First-principles data

[r2SCAN] Sc₂TiO₅ (Cmc2₁): ε_STH − ε_VBM = 2.00 eV, STH binding energy = 0.55 eV
[r2SCAN] Tl₂(IO₃)₃ (P1̄): ε_STH − ε_VBM = 1.87 eV, STH binding energy = 0.833 eV
[r2SCAN+rVV10] CaCdSe₂ (P4̄m2): ε_STH − ε_VBM = 0.54 eV, STH binding energy = 0.12 eV
[r2SCAN] Al₂Se₃ (Cc): ε_STH − ε_VBM = 0.50 eV, STH binding energy = 0.08 eV
[r2SCAN] La₄Ga₆O₁₅ (Ima2): ε_STH − ε_VBM = 2.36 eV, STH binding energy = 1.12 eV
[r2SCAN+rVV10] strontianite (SrCO3) (Pnma): ε_STH − ε_VBM = 1.80 eV, STH binding energy = 0.74 eV
[r2SCAN] zircon-type ScAsO₄ (I4₁/amd): ε_STH − ε_VBM = 2.06 eV, STH binding energy = 0.54 eV, depth of the small hole polaron state localised on oxygen = 2.06 eV
[r2SCAN+rVV10] AgC₆N₅H₄ (P1̄): ε_STH − ε_VBM = 1.19 eV, STH binding energy = 0.545 eV
[r2SCAN] BaSr₂O₃ (P3̄m1): ε_STH − ε_VBM = 1.35 eV, STH binding energy = 0.47 eV
[r2SCAN] theta-Al₂O₃: ε_STH − ε_VBM = 2.08 eV, STH binding energy = 0.683 eV
[r2SCAN] GaAl₂N₃ (Cm): ε_STH − ε_VBM = 0.67 eV, STH binding energy = 0.01 eV
[r2SCAN] SrZnO₂ (Pnma): ε_STH − ε_VBM = 0.65 eV, STH binding energy = 0.21 eV
[r2SCAN+rVV10] Na3YBr6 (P21/c): ε_STH − ε_VBM = 2.26 eV, STH binding energy = 0.876 eV
[r2SCAN+rVV10] Te2SO7 (Pmn21): ε_STH − ε_VBM = 2.04 eV, STH binding energy = 0.509 eV